We ran HSE06 on F on O's site next to Mg on Ti's site in anatase TiO2 [I41/amd] (charge 0, spin 1/2, about C2v symmetry, nucleus: Ti with 6 O at 1.84 to 2.07 Å, 2.07 Å from the atom with the most spin, mean of 2 alike) (remark: this charge is never the stable one) and found that its principal titanium-47 hyperfine parameter closest to zero is 2.97 MHz, its intermediate-magnitude principal value of the ⁴⁷Ti hyperfine tensor is 3.46 MHz, its principal titanium-47 hyperfine parameter of greatest magnitude is 3.58 MHz and its core spin-polarisation contribution to the ⁴⁷Ti Fermi contact term is -1.16 MHz.
When indium zinc oxide (amorphous, 2 In per 1 Zn) (defect-free, quenched sample 3) is calculated with LAK ΔSCF on r2SCAN geometries (remark: such values missed their lab check; a learned potential made the glass), the change in mean BE(O 1s) − mean BE(In 3d) vs. crystalline In₂O₃ is -0.13 eV and the change in mean BE(O 1s) − mean BE(Zn 2p) vs. crystalline ZnO is -0.45 eV.
We ran r2SCAN+rVV10 on the band of the rock of CH3 bonded to C (mixed with the rock of CH3 bonded to N; C-C stretch of CH3 bonded to C; the highest in wavenumber of 3 such; 3 modes per cell) at the reacting site before the step O-H* + O-Hf(NEtMe)3* → (O)2Hf(NEtMe)2* + HNEtMe (earlier: Hf(NEtMe)4 binds at O-H and loses NEtMe as HNEtMe) on amorphous SiO₂ with 4.1 OH/nm² (1.5 nm² cell) (remark: not checked against measurements; one small patch, and a learned potential made the glass) and found that its IR intensity per cell from the dynamic dipole normal to the surface is 2.0 km/mol.
We ran r2SCAN on a nearest-neighbor S_Si–Nᵢ pair in diamond cubic Si [Fd3̄m, cubic] (charge 0, Cs symmetry, local vibrational mode: the 2nd highest of 3) (remark: may depend on the cell's size and k-points) and found that its proportion of the vibrational mode's kinetic energy localised on the nitrogen of the defect is 0.59, its squared amplitude of the normalized mass-weighted eigenvector on a Si atom 1.74 Å from the defect N is 0.31, its squared amplitude of the normalized mass-weighted eigenvector on a Si atom 1.71 Å from the defect N is 0.06, its squared amplitude of the normalized mass-weighted eigenvector on a Si atom 1.77 Å from the defect N is 0.02 and its displacement angle θ relative to ⟨111⟩ (defect N) is 26 deg.
We ran r2SCAN+rVV10 on 1L Ga₂Se₂Te (α-In₂Se₃ prototype, bottom→top Se-Ga-Se-Ga-Te) (the polar form is the one with its fourfold metal below, uniform polarization reversal at fixed lattice, starting with the fourfold metal below and sixfold above, s is the path length over all atoms) (remark: not checked against measurements) and found that its vertical position of the middle anion relative to the mean of the two metal heights (positive up) at s = 4.71 Å is -0.38 Å.
We ran HSE06 on Sr_Ga in monoclinic Ga₂O₃ (on the Ga site with 6 O neighbours at a mean 2.00 Å, net spin 1 μB at charge 0 and 0 μB at charge -1) (remark: the same atoms are lower as another defect; the host also self-traps holes; such energies were too low in their lab check) and found that its vertical optical ionization energy, hole to the valence band, initial charge state 0 is 2.30 eV.
When the splitting of surface-bound CH₃C(CH₂)NC(CH₂)NCH(CH₂)CH₂ into surface-bound CH₂CH(CH₂)NC(CH₂)NC(CH₂)CH₂ and one hydrogen adatom on the nickel/silicon-terminated (010) face of NiSi (b the shortest axis, c the longest) is calculated with rev-vdW-DF2, the C–H distance in the transition state, breaking bond is 1.54 Å, the abs(ν_imag) at the TS, rigid slab is 944 1/cm, the q_ads(TS), net Bader charge is -2.69 e and the zero-point vibrational energy correction to the forward reaction barrier is -0.15 eV.
When a top Zr atom (originally bonded to 6 F; already out on the surface, 6.4 Å from its lattice site) carrying 2 Me2amd (the surface has 2 F fewer; Me2amd = N,N'-dimethylacetamidinate) on ZrO₂(1̄11) (monoclinic, fluorinated surface, 18.0 F/nm²) (in a rebuilt form of the surface, 1.33 nm² cell) is calculated with r2SCAN+rVV10 (remark: includes a rearrangement of the surface; the surface has many rebuilt forms, and lower ones may exist; the surface is metastable, as it has a lower form), the Bader net atomic charge (NAC) of Zr is 2.65 e, the Σq_Bader over the ligands is -0.93 e, the distance the Zr atom is displaced outwards is -0.11 Å, the shortest bond distance from the Zr atom to the surface is 2.12 Å and the number of surface bonds retained by the Zr atom is 3.
When a bilayer of GaSe-type In2SSe (S-In-In-Se from the bottom) in AbbA CbbC stacking (sites lettered from the bottom, anions in capitals) is calculated with HSE06-D3(BJ) on r2SCAN+rVV10 geometries (remark: not checked against measurements), the potential step (top vacuum minus bottom vacuum) is 351.3 mV.
We ran harmonic transition-state theory on r2SCAN+rVV10//rev-vdW-DF2 on the reaction Al(CH3)2Cl2* + NiCl* → Al(CH3)Cl2* + Ni(CH3)Cl* on Al-terminated Ni2Al3(10-11) (remark: the same calculation in rev-vdW-DF2 missed its lab check on barriers; the saddle is only one stage's, and another may be higher; DFT didn't follow the whole path) and found that its 200 °C forward rate constant per site at unit coverages, log10(k/s⁻¹) is 8.8, its 300 °C forward rate constant per site at unit coverages, log10(k/s⁻¹) is 9.4, its 400 °C forward rate constant per site at unit coverages, log10(k/s⁻¹) is 9.8 and its log10 k_b (s⁻¹ per site, unit coverages) at 300 °C is 5.8.
We ran r2SCAN on interstitial H near the interface of amorphous Y2O3 on amorphous SiO2 (5.6 Å into the amorphous Y2O3 from interface 2, bonded to 1 O + 1 Y at charge +1, bonded to 4 Y at charge -2) (remark: one site in one model; one charge is only metastable; the glass itself may hold the carrier; its depth differs with its charge; the same calculation in HSE06 missed its lab check) and found that its (-1/-2) charge transition level above the a-Y₂O₃ VBM is 4.63 eV.
When the reaction 1/2 F2(g) → F(surface) on initially clean Ag(100) after adsorption of 12.0 F atoms per nm² (1.33 nm² cell) is calculated with RPBE//r2SCAN+rVV10 (remark: r2SCAN+rVV10 missed its lab check; a rebuilt layer, which a real surface needn't reach), the mean reaction energy between zero coverage and this coverage is -2.04 eV and the mean differential reaction energy over the coverage step from 9.0 per nm² to this coverage is -1.97 eV.